Calculated properties

## holmium dititanate pyrochlore
r2SCAN results
electron polaron mass: 2.3 m_e

## Ba8Bi4O17 (P1)
r2SCAN results
electron polaron mass: 1.8 m_e
hole polaron mass: 2.4 m_e